Simulation summary

ZnCdGaAl3O8 (R3m, No. 160), under biaxial strain of -1.5% in the (0001) plane
functional: DFT (LDA)
harmonic mean of the directional hole effective masses: 0.953 m₀

BiCa<sub>4</sub>OP (No. 107), +1% (100) biaxial strain
functional: DFT-PBE
unit-cell parameter c: 16.50 Å
density: 3.928 g/cm3
avg. NN distance r<sub>NN</sub>: 2.611 Å
minimum first-shell coordination distance d<sub>min</sub> of P: 2.904 Å
maximum distance from P to its first-shell neighbors: 3.716 Å
strain component in the direction normal to (100): -0.519 %

GaSbTi (No. 43), sheared by +2.25% between the [001] and [010] axes
functional: DFT-PBEsol
avg. NN distance r<sub>NN</sub>: 2.726 Å
minimum first-shell coordination distance d<sub>min</sub> of Ti: 2.714 Å
maximum distance from Ti to its first-shell neighbors: 3.505 Å

SiSn (I-4m2)
functional: LAK
V/N: 22.1 Å^3/atom

BiO<sub>6</sub>Sr<sub>2</sub>Ta (No. 148)
functional: DFT (LDA)
V/N: 14.4 Å^3/atom

ScBi2FeO6 (R3), +1.5% uniaxial strain along [0001]
functional: optB88-vdW
remark: not the ground state
maximum site-projected spin moment: 3.928 μ_B

AlSb (aluminum antimonide)
functional: DFT-PBEsol
bulk modulus K: 54 GPa
observed: bulk modulus 59.3 GPa (sphalerite, 300 K, from elastic constants, ultrasonic wave propagation)

YTaO<sub>4</sub> (yttrium tantalate) (No. 115)
functional: WC
remark: doubtful
effective mass of electrons: 0.64 m₀

In2Al5As7 (I-4m2)
functional: PET-MAD-S 1.6 (machine-learned potential)
formation enthalpy: -0.54 eV/atom

Sb<sub>2</sub>S<sub>3</sub> (antimony sulfide) (No. 166), -0.5% (0001) biaxial strain
functional: PBE+D3(BJ)
remark: doubtful: the gap is so narrow that the bands may be inverted
effective mass of electrons: 0.18 m₀

cubic BTO
functional: WC
remark: doubtful
harmonic mean of the directional hole effective masses: 1.151 m₀

Ge<sub>2</sub>MoSi<sub>2</sub>W (No. 99)
functional: SCAN
V/N: 14.1 Å^3/atom